First-principles data

Calculations on MgAu2F12 (C2/c) with r²SCAN yield an average Bader volume of Mg of 4.7 Å^3, an average Bader volume of Au of 11.3 Å^3 and an average Bader volume of F of 13.9 Å^3.

Calculations on orthorhombic BaRhZn₄ (Pmma, No. 51) with r²SCAN yield an average Bader volume of Ba of 28.7 Å^3, an average Bader volume of Rh of 21.1 Å^3 and an average Bader volume of Zn of 18.4 Å^3.

With r²SCAN+rVV10, we obtain for La3AlSe6 (Cmc21) an average Bader volume of La of 22.2 Å^3, an average Bader volume of Al of 6.5 Å^3 and an average Bader volume of Se of 36.4 Å^3.

With r²SCAN+rVV10, we obtain for monoclinic Ga₂SnBi (P2₁/m, No. 11) an average Bader volume of Ga of 19.9 Å^3, an average Bader volume of Sn of 27.2 Å^3 and an average Bader volume of Bi of 32.5 Å^3.